Computed values

formula & space group & case & method & remark & result \\
\hline
cubic Y2O3 & Ia-3 & Ca on Y's site next to Hf on Y's site, charge -1, spin 1/2, on the Y site with 6 O at a mean 2.28 Å and the Y site with 6 O at a mean 2.28 Å, about C1 symmetry, nucleus: Y with 6 O at 2.24 to 2.38 Å, 3.79 Å from the atom with the most spin & hybrid DFT (HSE06) & hardly checked against measurements for such a metal; the orbital term is left out, and may be large; the isotropic part lacks core polarization & ⁸⁹Y HFC principal value (smallest in magnitude) -17.9 MHz; intermediate-magnitude principal component of A(⁸⁹Y) -18.9 MHz; yttrium-89 principal hyperfine coupling of greatest magnitude -26.3 MHz \\
rutile-structured TiO$_{2}$ with Y-for-Ti and Cl-for-O substitutions (1 and 1, respectively, per 16-f.u. supercell) & - & Cm symmetry, lowest in energy of the configurations tested, zero-stress cell, axes as in ideal rutile (a ≤ b), single domain at constant strain and 0 K & DFT-PBEsol & the same calculation in r2SCAN+rVV10 missed its lab check; the rutile cell can't hold a distortion that may lower it; the cell is polar, so this may be a frozen ferroelectric's response; undoped rutile TiO2 comes out much too soft & dielectric constant along b between fields of ±1 MV/cm 117; induced polarisation along the b axis at 1 MV/cm, in the stiffer sense 10.06 μC/cm2; stored energy density U under an electric field of 1 MV/cm in the less polarizable sense along b 4.32 J/cm³; field-induced polarization at 1 MV/cm along b in the softer sense 10.51 μC/cm2; ESD at 1 MV/cm along b (softer bias polarity) 4.55 J/cm³ \\
AlTi$_{2}$C & P6$_{3}$/mmc, #194 & helium trapped by the aluminum vacancy, He adjacent to 3 Ti & PBEsol on rescaled r²SCAN geometries & not checked against measurements & binding energy E$_{b}$ between the vacancy and the He interstitial (zero-point vibrations omitted, positive if binding is favourable) 1.80 eV; trapping energy of interstitial helium at the vacancy (positive if trapping is favourable, including r2SCAN zero-point energy) 1.82 eV \\
a-InGaZnO (In:Ga:Zn = 10:1:1) & - & metal with a share of the trapped electrons at interstitial H (charge -1; with two electrons trapped on metals) & r²SCAN ΔSCF & not checked against measurements; a learned potential made the glass; most sites may ionize in a larger cell; some sites aren't minima in HSE06; most sites include a lasting rearrangement of the glass; most sites are probably less stable than at charge +1 & site-to-site variation (1σ) in the In 3d core-level shift across the 43 sites where the atom in question is In 0.20 eV \\
hydroxylated m-HfO$_{2}$(-111) surface (OH coverage: 2.3 nm⁻² terminal, 2.3 nm⁻² bridging) & - & band of the O-H stretch of OH bonded to Hf (one mode per cell) at the reacting site before the step O-H* + SiCl4 → O-SiCl3* + HCl, A$_{cell}$ = 1.3 nm² & rev-vdW-DF2 & not checked against measurements & infrared band strength per cell for out-of-plane polarisation 12 km/mol \\
fluorinated α-phase Al$_{2}$O$_{3}$(0001), 15.3 bridging fluorine atoms per square nanometre & - & recoil ejection of F from the surface, recoil of the topmost F atom (2 F-Al bonds to the surface) at 50° to the outward normal, random open azimuth, 1.37 nm² supercell at 0 K & HSE06 on r²SCAN geometries & not checked against measurements & ΔE for removal of neutral F to infinity (all atoms frozen) 7.55 eV \\
a-InGaZnO (In:Ga:Zn = 4:1:1) & - & O atom (neighbours Ga at 1.79 Å (which has 4 O), In at 2.05 Å (5 O), In at 2.22 Å (6 O)), no defects, quench #5, broadening = 1 eV, energy calibrated to expt. ZnO peak & r²SCAN with a full core hole & not checked against measurements; a learned potential made the glass & O K-edge XANES peak height (absolute cross section, peak 1 of 2) 0.99 Mb; O K-edge XAS peak cross-section (peak 2 of 2) 0.44 Mb \\
4H-SiC (space group P6₃mc) with 0.781% of the Si atoms replaced by N (3.8×10²⁰ cm⁻³) & - & periodically repeated neutral dopants, k site coordinated by 4 C, r2SCAN lattice constants of the pristine host, site symmetry m, no SOC & TASK on r²SCAN geometries & not checked against measurements; another form is close in energy, and other methods may prefer it & doping-induced shift of the lowest majority-spin CBM sublevel -0.068 eV; spectral weight of the lowest sublevel of the split conduction band edge (majority spin) 26 %; 2nd-lowest majority-spin CBM sublevel shift (doped minus undoped) 0.020 eV; spectral weight of the second-lowest level into which the conduction band edge splits, majority spin 65 % \\
bare Si(111), with adatoms and rest atoms (2×2) & - & Cl atom (in ClH2Si; bonded to Si) of reacted SiH2Cl2 (split into ClH2Si (on Si) and Cl (on Si)), coverage 0.65 per nm² & r²SCAN on r²SCAN+rVV10 geometries & the real surface's full reconstruction is left out; other products may be lower & Bader atomic charge q(Cl) in the electronic ground state -0.77 e; atoms-in-molecules (AIM) charge on Cl with the core vacancy present and its charge counted -0.01 e; Bader electrons gained by the adsorbate upon core-hole creation (overestimates the charge transfer) 0.50 \\
amorphous In-Ga-Zn oxide (In:Ga:Zn = 2:3:1) & - & O atom (neighbours Ga at 1.81 Å (which has 4 O), In at 2.11 Å (6 O), In at 2.15 Å (5 O)), defect-free, quenched sample 8, 1 eV broadening, energy scale calibrated to ZnO's measured peak & r²SCAN with half a core hole & not checked against measurements; a learned potential made the glass & O K-edge XANES peak height (absolute cross section, peak 1 of 3) 1.07 Mb; O K-edge XAS peak cross-section (peak 2 of 3) 0.85 Mb; photoabsorption cross-section σ at the 3rd of 3 O K-edge peaks 0.73 Mb \\
amorphous InGaZnO4 (cooled at 3 K/ps) & - & defect-free & HSE06 on r²SCAN geometries & such values missed their lab check; a learned potential made the glass & mean absolute ¹⁷O quadrupolar coupling constant C_Q averaged over 8 quenched samples 3.79 MHz; mean absolute C_Q(¹⁷O), min. of 8 quenched samples 3.47 MHz; mean ¹⁷O QCC magnitude (C_Q, highest of 8 quenched configurations) 4.00 MHz; 1σ sample-to-sample spread in the mean absolute ¹⁷O quadrupolar coupling constant C_Q across 8 quenched samples 0.16 MHz; average absolute ⁶⁷Zn quadrupole coupling constant C_Q over 8 quenched models 22.2 MHz; mean size of the quadrupole coupling C_Q of ⁶⁷Zn, lowest of 8 quenched samples 21.3 MHz \\
substitutional hydrogen on an oxygen site, H_O, in amorphous indium aluminum zinc oxide (In:Al:Zn = 3:1:2) & - & H attached to both Zn (1.61 Å) and Al (1.83 Å), 2.40 Å from the closest O, charge state q = +1 & DFT (r2SCAN) & a learned potential made the glass; this method's wavenumbers just missed their lab check & maximum harmonic vibrational wavenumber of H 1725 1/cm; Bader charge of H -0.57 e \\
hcp Ru(0001)/3.5 H atoms per nm²/hcp Ru(0001) junction & - & layers listed bottom to top, close-packed directions aligned & LAK + Landauer transport & the same calculation in r2SCAN missed its lab check on sharp joins of pure metals; an idealized interface & specific resistance (resistance × area) 0.0364 fΩ m²; mean electron reflectance 5.81 %; Landauer conductance per unit area 1.596 ×10¹⁵ S/m² \\
phosphorus substituting for silicon with added hydrogen close to the interface between Si$_{4}$O$_{5}$N$_{2}$ and Si(001) & - & 3.5 Å deep in Si, measured from interface 1 & HISS & one site in one model; its depth differs with its charge; the same calculation in HSE06 missed its lab check & (+2/0) charge transition level above the Si VBM 0.54 eV \\
a-InGaZnO (In:Ga:Zn = 1:3:6) & - & O atom (bonded to 1 Ga and 3 Zn; 2.83 Å from the defect) at an O vacancy (charge +2; the missing O was bonded to 1 Ga and 2 Zn; nearest metals Zn at 2.3 Å, Zn at 2.4 Å, Ga at 2.5 Å, Zn at 2.9 Å and Ga at 3.0 Å) & LAK on r²SCAN geometries & such values missed their lab check; a learned potential made the glass & C_Q(¹⁷O) -2.49 MHz \\
GaSb (F-43m) with Si on 1.56% of the Ga sites (2.7×10²⁰ cm⁻³) & - & periodic array of neutral dopants, at the undoped r2SCAN+rVV10 lattice, no spin-orbit coupling & TASK on r²SCAN geometries & not checked against measurements & folding-corrected band slope dE/dk at the Fermi surface relative to the undoped band's 0.97; Bloch spectral weight of the unfolded band at the Fermi level E$_{F}$ 96 %; contribution of silicon orbitals to the band on the Fermi surface (FS) 4.3 %; projection of the pristine host band onto the atom the dopant replaces, at the Fermi surface 0.8 % \\
beta-Ga2O3 & C2/m & Mo on Ga's site, charge +2, spin 1/2, on the Ga site with 6 O at a mean 2.00 Å, about Cs symmetry, nucleus: O with 1 Mo at 1.91 Å and 2 Ga at 1.93 Å, 1.91 Å from the atom with the most spin & hybrid DFT (HSE06) & - & net p-electron spin within the atom's projector augmented-wave sphere -0.018 electrons \\
α-cristobalite SiO$_{2}$(101) surface with 4.9 NH$_{2}$ groups per nm² & - & etch step (*O)2Si(OH)2 + H2O(g) → (*O)Si(OH)3 + *OH (H2O breaking the Si-O back bond; once the site has reacted with 1 H2O), 1.63 nm² slab model & rev-vdW-DF2//r²SCAN+rVV10 & r2SCAN+rVV10 missed its lab check on barriers; the surface is metastable, as it has a lower form & reaction barrier measured from the adsorbed initial state 1.41 eV; barrier height relative to the separated reactants 0.93 eV; backward barrier 0.80 eV \\
Aurivillius-phase SrBi2Ta2O9 & Cmc21 & Fe on Ta's site & hybrid DFT (HSE06) & this charge state isn't settled & shortest Fe–O separation, defect charge +3 1.74 Å; displacement of Fe from the lattice site in charge state +3 0.30 Å \\
gas-phase dissociative ionization e⁻ + MnCp(CO)2(NH3) → Mn(CO)2(NH3) + Cp⁺ + 2 e⁻ & - & - & ωB97M-V//ωB97X-D3(BJ) & not checked against measurements; the double hybrid and the other functionals disagree; spin-contaminated & thermochemical threshold at 0 K 12.20 eV \\
cobalt metal (Co) & Fm-3m, #225 & He bound to a monovacancy, ferromagnetically ordered & r²SCAN on rescaled RPBE geometries & not checked against measurements; this functional tends to overestimate metals' moments & log₁₀(N$_{vac}$/N$_{host}$) for a trapped He fraction of 0.5 at T = 100 °C -39.9; log₁₀(N$_{vac}$/N$_{host}$) for a trapped He fraction of 0.5 at T = 400 °C -22.1; log₁₀(N$_{vac}$/N$_{host}$) for a trapped He fraction of 0.5 at T = 800 °C -13.8 \\
aqueous-phase Ge–O bond scission by F⁻ in the Ge(OH)$_{3}$-OSiH$_{3}$ model cluster for the oxide of SiGe & - & 6 additional explicit H₂O, etchant at 1 mol L⁻¹, associative reaction path & PBE0-D3(BJ)/SMD//B3LYP-D4 & this method missed its lab check; the change with temperature is unreliable & common logarithm of the transition-state theory (TST) rate per bond per second in 1 molar etchant at 80 °C 4.0 \\
boron monoarsenide (BAs) & F-43m, #216 & Li_i at the 30° B-core Shockley partial, Burgers vector 1/6⟨112⟩, line along ⟨110⟩, glide plane (111), core structure: glide set, with its core atoms paired along the line, one defect per 13.5 Å of line & HSE06 on r²SCAN geometries & not checked against measurements & ground-state charge of the core-segregated defect with E$_{F}$ at the middle of the band gap 1 e; lowest-formation-energy charge state in the bulk crystal, E$_{F}$ at midgap 1 e \\
NH$_{2}$O⁻-induced Si–Si bond breaking in water at a Si(OH)-Si vertex of the H-passivated Si10 cage mimicking Si(111) & - & 3 additional explicit H₂O, etchant at 1 mol L⁻¹, associative reaction path & ωB97M-V/SMD//B3LYP-D4 & this method missed its lab check; no saddle was found, so a constrained structure stands in for it & electronic energy of TS2 (Si–Si bond cleavage) relative to separated reactants -50.9 kJ mol⁻¹ \\